DFT results

We ran PBEsol ΔSCF on r2SCAN geometries on Hf on Zr's site next to Mg on Zr's site in monoclinic ZrO2 (P21/c) (charge -2, atom: Mg with 7 O at 2.02 to 2.52 Å, part of the defect) (remark: such values missed their lab check, which had only other elements; the frozen core may make Mg's shifts 10 to 20% too large) and found that its Mg 2p binding energy minus that of magnesium substituting for zirconium in charge state -2 is 0.02 eV.
We ran r2SCAN ΔSCF on a Co$_{\mathrm{Mg}}$ center in MgO (magnesium monoxide) (charge +1, atom: Mg with 6 O at 2.08 to 2.25 Å, 4.2 Å from the defect) (remark: such values missed their lab check, which had only other elements; the ground state's spin is unsure; the frozen core may make Mg's shifts 10 to 20% too large) and found that its change in magnesium 2p binding energy from its perfect-crystal value is 0.46 eV, its initial-state contribution to the Mg 2p core-level shift relative to the perfect crystal is 0.49 eV and its final-state term of the Mg 2p CLS (referenced to the defect-free bulk) is -0.03 eV.
We ran HSE06 ΔSCF on r2SCAN geometries on the Mg$_{\mathrm{Ga}}$–Sc$_{\mathrm{Ga}}$ center in GaN (gallium mononitride) (charge -1, atom: Mg with 4 N at 2.03 Å, part of the defect) (remark: such values missed their lab check, which had only other elements; the frozen core may make Mg's shifts 10 to 20% too large) and found that its Mg 2p binding energy minus that of magnesium substituting for gallium in charge state -1 is 0.02 eV.